At the TM level, the (100) face of Co₃Ni (#59) (11.9 Å film) shows a work function of 5.1 eV.
According to HSE, the point defect Zn_N in CuBC₄N₄ (#215) (1 in 16) has a lattice constant a of 5.510 Å, a mean distance from the doped site to its nearest neighbour of 1.882 Å and a change in volume per atom of 3.935 %.
According to HSE, WCl₃Br (#71) (remark: doubtful: it includes the strain energy of another functional's geometry) has a formation energy of -0.8 eV per atom.
According to HSE, the (010) face of Sc₅ZrP₆ (#12) (5.6 Å film) has a work function of 3.9 eV.
According to optB88-vdW, a neutral Pt-on-Ge antisite in CaCuPtGe2 (I-4m2) (25-atom cell, from the pure elements) (remark: doubtful: it includes the strain energy of another functional's geometry) has a formation energy of 0.0 eV.
At the HSE level, the (110) surface of Ba3Ca (P4/mmm) (13.5 Å film) (remark: doubtful: it includes the strain energy of another functional's geometry) shows a surface energy of 0.3 J/m².
At the DFT-LDA level, the (100) face of HgC₄N₂H₄Br₂ (#12) (11.9 Å film) (remark: doubtful: it includes the strain energy of another functional's geometry) shows a surface energy of 0.1 J/m².
According to HSE12s, the (110) face of IrCo₂Ga (#216) (6.2 Å film) has a work function of 4.7 eV.
At the PBEsol+D3(BJ) level, Ca₅GaGe₂ (#140) shows a density of states within about 0.4 eV of the Fermi level of 0.643 states/eV per atom.
At the r2SCAN+SOC level, the neutral point defect V_Au in Y₂AuCuSi₂ (#187) (24-atom cell) shows a density of states within about 0.4 eV of the Fermi level of 0.391 states/eV per atom.
At the HISS level, the (100) surface of EuZn2Sn2 (P4/nmm) (6.8 Å film) shows a net magnetic moment of 1.4 μB per atom.
At the r2SCAN+SOC level, the (10-10) face of AuInBi (#186) (7.8 Å film) (remark: doubtful: it includes the strain energy of another functional's geometry) shows a surface energy of 0.4 J/m².
According to PBEsol+U+SOC, a sheet of PtS2 has an electron affinity of 4.6 eV.
According to r²SCAN, Zr3TiW2Si4 (Amm2) has a volume of 16 Å³ per atom.
At the DFT-LDA level, the (100) face of YAgSe₂ (#113) (16.6 Å film) shows an electron affinity of 4.9 eV.
At the r²SCAN level, the neutral point defect V_Au in La₂PtAuZn₄ (#38) (32-atom cell) shows a density of states within about 0.4 eV of the Fermi level of 0.544 states/eV per atom.